| crystal | symmetry | experiment | theory | remark | net moment [μB/atom] |
|---|---|---|---|---|---|
| Be2Si2As3P | C2, monoclinic | - | r²SCAN+rVV10 | - | 0.00 |
| In4NiCa | Cmcm, orthorhombic | - | r2SCAN meta-GGA | - | 0.00 |
| ZrMgLi2O4 | I-4m2, tetragonal | - | r2SCAN meta-GGA | - | 0.00 |
| TaW3 | Fm-3m | - | revTPSS | - | 0.00 |
| Hf2MgN3 | Pnma, orthorhombic | - | r2SCAN meta-GGA | - | 0.00 |
| Sn3BaS4 | Pm, monoclinic | - | r²SCAN+rVV10 | - | 0.00 |
| SnGaMnO5 | Pnnm, orthorhombic | - | r²SCAN+U | - | 0.00 |
| AlAg2BSe4 | I-4, tetragonal | - | r²SCAN+rVV10 | - | 0.00 |
| Bi2WO6 | Aea2 | - | r2SCAN meta-GGA | - | 0.00 |
| Rh3TiZr2 | Immm, orthorhombic | - | r2SCAN meta-GGA | - | 0.00 |
| GaSc5S4 | I4/m, tetragonal | - | r2SCAN meta-GGA | - | 0.00 |
| Eu2SiO4 (europium(II) orthosilicate) | P21/c, monoclinic | Eu2SiO4 (orthorhombic, Pnma): saturation moment per atom 1.71 μB (powder, 0 K) | r2SCAN meta-GGA | - | 2.00 |
| AgHoBaSe3 | Cmcm, orthorhombic | - | r²SCAN+rVV10 | 4f moments left out | 0.00 |
| Ag2HgSnTe4 | I-42m | - | r2SCAN meta-GGA | - | 0.00 |
| Ir2CeGe2 | P4/nmm, tetragonal | - | r2SCAN meta-GGA | the magnetic order is undecided | 0.16 |
| Sc3YS6 | R-3, rhombohedral | - | r²SCAN+rVV10 | - | 0.00 |
| stannite ZnCu2GeTe4 | - | - | r²SCAN+rVV10 | - | 0.00 |
| ZnTa3 | Fm-3m, cubic | - | r2SCAN meta-GGA | - | 0.00 |
| CdLi2GeTe4 | I-42m, tetragonal | - | r2SCAN meta-GGA | - | 0.00 |
| Bi2CuFeO6 | P21/c | - | r²SCAN+U | - | 0.30 |
| In5Ir | I4/mcm, tetragonal | - | DFT (PBEsol) | - | 0.00 |
| Pt7ScCa2P3 | I-4m2, tetragonal | - | r2SCAN meta-GGA | - | 0.00 |
| CuNi2Zr2 | Immm, orthorhombic | - | r2SCAN meta-GGA | - | 0.00 |
| K3SbO4 | P2/c, monoclinic | - | r²SCAN+rVV10 | - | 0.00 |